Computed values

r2SCAN meta-GGA run on intermetallic Pd₄Pt₄Bi (space group #139) finished: field gradient's asymmetry (Pd) = 0.38, field gradient Vzz (Pt) = 6.02 ×10²¹ V/m², field gradient's asymmetry (Pt) = 0.48
r2SCAN+rVV10 run on sodium thallium mercury chloride (Na₃Tl₃HgCl₈) (space group #166) finished: field gradient's asymmetry (Tl) = 0.21
r2SCAN meta-GGA run on intermetallic Ni₃RuPt (space group #2) finished: field gradient's asymmetry (Ru) = 0.47, field gradient Vzz (Pt) = -3.15 ×10²¹ V/m², field gradient's asymmetry (Pt) = 0.62
r2SCAN meta-GGA run on Ta2Ni9Ir (space group P-1) finished: field gradient's asymmetry (Ta) = 1, field gradient Vzz (Ir) = 13.3 ×10²¹ V/m², field gradient's asymmetry (Ir) = 0.20
r2SCAN+rVV10 run on Tl₂HgSiSe₄ (space group #121) finished: field gradient's asymmetry (Tl) = 0.37, field gradient Vzz (Hg) = -14.0 ×10²¹ V/m², field gradient's asymmetry (Hg) = 0.00, quadrupole coupling size (Hg) = 131 MHz, highest NQR line (Hg) = 65.3 MHz
r2SCAN meta-GGA run on hafnium gold silicide (HfAuSi) (space group #12) finished: field gradient's asymmetry (Hf) = 0.32, field gradient Vzz (Au) = -9.07 ×10²¹ V/m², field gradient's asymmetry (Au) = 0.56
r2SCAN meta-GGA run on MgHf₂FeIr₂Al₂ (space group #115) finished: field gradient's asymmetry (Al) = 0.01
r2SCAN meta-GGA run on lithium thorium iridium silicide (LiTh₂Ir₄Si₃) (space group #115) finished: field gradient's asymmetry (Th) = 0.12
r2SCAN meta-GGA run on strontium platinum zinc silicide (SrPtZnSi₂) (space group #119) finished: field gradient's asymmetry (Si) = 0.17
r2SCAN meta-GGA run on intermetallic V₂Ru₃Ir (space group #10) finished: field gradient's asymmetry (V) = 0.10, field gradient Vzz (Ir) = -11.3 ×10²¹ V/m², field gradient's asymmetry (Ir) = 0.12
r2SCAN meta-GGA run on Ni2Rh5Pt (space group I4/mmm) finished: field gradient's asymmetry (Ni) = 0.18, field gradient Vzz (Pt) = -2.94 ×10²¹ V/m², field gradient's asymmetry (Pt) = 0.00
r2SCAN meta-GGA run on strontium indium phosphide (Sr₄InP) (space group #123) finished: field gradient's asymmetry (Sr) = 0.01, field gradient Vzz (In) = 7.59 ×10²¹ V/m²
r2SCAN meta-GGA run on intermetallic Mn₂Rh₄Ir₃ (space group #12) finished: field gradient's asymmetry (Mn) = 0.11
r2SCAN meta-GGA run on intermetallic MnRuIr₂ (space group #139) finished: field gradient's asymmetry (Ir) = 0.00, quadrupole coupling size (Ir) = 107 MHz, highest NQR line (Ir) = 53.3 MHz
r2SCAN meta-GGA run on Mg2NiAu4 (space group I4/mmm) finished: field gradient's asymmetry (Au) = 0.93, quadrupole coupling size (Au) = 312 MHz, highest NQR line (Au) = 177 MHz
r2SCAN meta-GGA run on intermetallic ScHfPt₂ (space group #63) finished: field gradient's asymmetry (Hf) = 0.69